{"compound": "clean (0001) facet of Ru", "system": "reaction HfCl4 → HfCl3* + Cl* at a full inhibitor layer of bis(dimethylamino)dimethylsilane (bound by SiMe2(NMe2)2 → SiC6H17N2* + ½ H2; 1.9 per nm²), less one molecule per cell,, supercell area 1.57 nm², p_gas = 10 Pa", "method": "transition-state theory on optB88-vdW//r2SCAN+rVV10", "remark": "not checked against measurements; the product can fall back, so it assumes a further step that takes 1 s; with estimated vibrations", "log10 of the net turnover frequency in s⁻¹ at 150 °C, neglecting competing reactions": -2.0, "log10 of the net turnover frequency in s⁻¹ at 250 °C, neglecting competing reactions": -1.5, "log10 of the net turnover frequency in s⁻¹ at 350 °C, neglecting competing reactions": -1.2}